crystal, symmetry, system, method, remark, result
half-Heusler MgCuBi, F-43m, +0.75% biaxial strain in the (110) plane, PET-OMAD-S (machine-learned potential), -, lowest zone-center optical phonon frequency (negative if imaginary) 134.2 cm⁻¹
Cu4In3GaO8, P-3m1, -, GGA-PBEsol, -, me* 0.48 m₀
TaWRe, Amm2, -, r²SCAN, -, calculated band gap 0.00 eV
GaY2BN4, Pm, -, GGA-PBEsol, -, ΔEf -1.08 eV per atom
ordered In0.5Al0.5N, Pmn21, -, GGA-PBEsol, doubtful, ε(0) 11.2
Pb2CoZnS4, P4/mmm, -, r²SCAN, -, magnetization M 0.25 μB/atom
PbGeC2, P-4m2, +2% uniaxial strain along [110], GGA-PBEsol, without LO-TO splitting, ω_max(Γ) 623 cm⁻¹
In2GeSiO7, Cm, -, MACE-MPA-0 (machine-learned potential), -, GH 51.88 GPa; Hill Young's modulus EH 137.3 GPa; Poisson's ratio νH in the Hill approximation 0.323; isotropic aggregate VP 6.202 km/s; vt (polycrystal) 3.172 km/s; θD from elastic constants 450.5 K
Ti3Nb3Al2C4, P3m1, -, r2SCAN+SOC, -, DOS near EF (about ±0.4 eV) 0.310 states/eV per atom
ordered Al0.5Ga0.5N, R-3m, -, PET-MAD-S 1.6 (machine-learned potential), -, cell volume per atom 8.8 Å³/atom
ordered In0.5Ga0.5S, -, "two-dimensional crystal, -0.5% uniaxial strain along a shortest lattice vector", PBE0@PBE, -, calculated lowest direct bandgap 3.542 eV
ordered In0.5Ga0.5N, P3m1, -2% biaxial strain in the (0001) plane, GGA-PBEsol, without LO-TO splitting, ω_max(Γ) 667 cm⁻¹
MnPS3 (manganese thiophosphate), C2/m, +0.5% biaxial strain in the (001) plane, rev-vdW-DF2, -, maximum first-shell bond length around sulfur 2.047 Å; strain component in the direction normal to (001) -0.202 %
Pb3C2Ge, P3m1, +4.5% uniaxial strain along [0001], GGA-PBE, -, DOS near EF (about ±0.2 eV) 0.315 states/eV per atom; energy relative to the unstrained structure 9.795 meV atom⁻¹; uniaxial normal stress (compression negative) 2.505 GPa
GeSiN2O, Cc, -2% uniaxial strain along [010], BLYP, -, calculated lowest direct bandgap 3.475 eV
Sc2PCl2I, -, two-dimensional crystal, HSEsol, -, calculated band gap 1.72 eV